r2SCAN run on BeCdSi₂As₄ in I-4, No. 82 finished: bulk modulus = 75 GPa
PET-OMat-S (machine-learned potential) run on AuCu4In in F-43m finished: bulk modulus = 112 GPa
PET-MAD-S 1.6 (machine-learned potential) run on CsRbAu₂Cl₂F₄ in Cm, No. 8 finished: bulk modulus = 14 GPa
r2SCAN run on Sc₆Ga₂O in Fm-3m, No. 225 finished: bulk modulus = 86 GPa